Task: estimate the optB88-vdW//rev-vdW-DF2 result for H elimination from adsorbed Si₂H₆ to adsorbed SiH₃SiH₂ on Si-terminated PtSi(011) (lattice axes b < a < c) carrying 6.3 Cl/nm² (A = 1.58 nm²) (remark: the same calculation in rev-vdW-DF2 missed its lab check on clean surfaces' barriers; the clean surface was searched harder than the layer; it binds differently on the clean surface).
Answer: transition-state energy relative to that on the clean surface, both referenced to the gas phase 0.30 eV

Task: estimate the r²SCAN ΔSCF on r²SCAN+rVV10 geometries result for an O atom (bonded to H and C; donating an H bond to O) of intact adsorbed CF3COOH on bare, unpassivated (101) surface of the anatase polymorph of TiO₂ (surface coverage 0.86 nm⁻²) (remark: its lab check passed, but had no case like this).
Answer: O 1s core-level binding energy (CLBE, from the surface's pre-adsorption vacuum level, aligned to one measured peak) 539.09 eV, ΔBE(O 1s) vs. the substrate peak 3.51 eV, initial-state part of BE(O 1s) − BE(substrate O 1s) 1.57 eV and final-state relaxation term in BE(O 1s) − BE(substrate O 1s) 1.94 eV

Task: estimate the LAK ΔSCF on r²SCAN geometries result for a Ga atom (neighbours O at 1.83, 1.86 and 1.90 Å; H at 1.58 Å; nearest metal Ga at 3.10 Å; 1.58 Å from the defect) at an O vacancy holding two H (charge +2; as one H on metal and a hydroxyl; the missing O was bonded to 2 Ga and 2 Zn; nearest metals Ga at 1.7 Å, Ga at 2.3 Å, Zn at 2.4 Å, Zn at 2.5 Å and Ga at 3.5 Å) in amorphous Ga-Zn-O with Ga:Zn = 2:1 (remark: not checked against measurements; a learned potential made the glass; without the cell's charged background, about 0.2 eV higher per unit of positive charge).
Answer: Ga 2p binding energy relative to the average for gallium in the defect-free film 0.21 eV

Task: estimate the PBEsol ΔSCF on r²SCAN+rVV10 geometries result for a surface O atom (bonded to 2 Hf; accepting an H bond from N; 0.7 Å below the adsorbate-free surface's top heavy atom) beside reacted Ta(NtBu)(NEt2)3 (turned into C16H40N4Ta (with H from the slab, on O)) on hydroxylated m-HfO₂(-111) with terminal and bridging OH coverages of 2.3 and 2.3 nm⁻² (surface coverage 0.57 nm⁻²) (remark: its lab check passed, but had no case like this; other products may be lower).
Answer: O 1s core-level binding energy (CLBE, from the surface's pre-adsorption vacuum level, aligned to one measured peak) 534.27 eV and ΔBE(O 1s) vs. the substrate peak -1.07 eV

Q: What does PBEsol on rescaled r²SCAN geometries give for chlorine interstitial migration in V (Im-3m, #229) (remark: not checked against measurements; run without spin, though r2SCAN would give the crystal moments)?
A: The 3D migration energy barrier E_m without zero-point correction is 0.71 eV and the migration energy E_m for three-dimensional diffusion including r2SCAN ZPE is 0.69 eV.

Task: estimate the RPBE//rev-vdW-DF2 result for N₂ on PF₃-precovered Rh(111) (3.0 PF₃/nm²) (A = 1.01 nm²) (remark: the same calculation in rev-vdW-DF2 missed its lab check on clean surfaces).
Answer: adsorption energy E_ads (negative = bound) -0.20 eV and coverage-induced change in adsorption energy from the clean surface (positive if weaker) 0.01 eV

Task: estimate the r²SCAN+rVV10 with HSE06 band edges result for Li_Sb in BiSbTe₃ (P2/m, #10) (ordered alloy, under the most favorable growth conditions for the defect, Δμ_Li = -1.77 eV and Δμ_Sb = -0.33 eV relative to the elemental phases) (remark: an unsure finite-size correction; not checked against measurements).
Answer: defect formation energy of the -2 charge state for E_F at the valence band edge 0.64 eV and formation energy with the Fermi level at midgap 0.04 eV

Q: What does DD-r²SCAN give for N on O's site next to a vacancy of O in cubic Sc2O3 (Ia-3) (in its lowest form at each charge) (remark: not checked against measurements)?
A: The relaxation volume of the defect with charge 0 is 2.7 Å^3.